First-principles data

r²SCAN run on Ba2CoSn (space group R3m) finished: cell volume per atom = 42.1 Å³ per atom
HSE06 run on SrPdSn3 (space group Fmm2) finished: near-Fermi-level density of states (DOS, window half-width ≈ 0.4 eV) = 0.280 states/eV per atom
rVV10 run on ordered Zr0.5Ti0.5Se3 (space group Pm, no. 6) finished: near-Fermi-level density of states (DOS, window half-width ≈ 0.4 eV) = 0.173 states/eV per atom, Hill shear modulus = 17.90 GPa, isotropic Young's modulus in the Voigt–Reuss–Hill (VRH) scheme = 45.99 GPa, highest Γ-point phonon frequency of the simulation cell = 301.2 cm-1, energy of mixing ΔE_mix (reference states: ZrSe3 and TiSe3, both in space group P21/m) = 10.54 meV atom⁻¹, Poisson's ratio (Hill) = 0.285
LDA run on ordered Bi2Se0.5S1.5Te (space group Pm, no. 6) (remark: doubtful: it includes the strain energy of another functional's geometry) finished: ΔE_f = -0.29 eV per atom
PBEsol run on Al2 O8 Pb1 Si2 (space group P-3, no. 147) finished: low-frequency dielectric constant = 11.1
vdW-DF2 run on Au3 Ca2 Si1 (space group R-3m, no. 166) finished: near-Fermi-level density of states (DOS, window half-width ≈ 0.2 eV) = 0.418 states/eV per atom
r²SCAN run on Mg1 S2 Te1 Zn2 (space group P3m1, no. 156) (remark: without LO-TO splitting) finished: highest phonon wavenumber at q = 0 (without LO–TO splitting) = 344 cm-1
WC run on ordered YOCl0.5I0.5 (space group P4mm, no. 99), constrained to the La2O2ClI lattice finished: theoretical direct band gap = 3.530 eV